Computed values

| Compound | Symmetry | Functional | Magnetic moment per atom [μB per atom] |
|---|---|---|---|
| Co2FeNi | P4/mmm, #123 | DFT-LDA | 1.43 |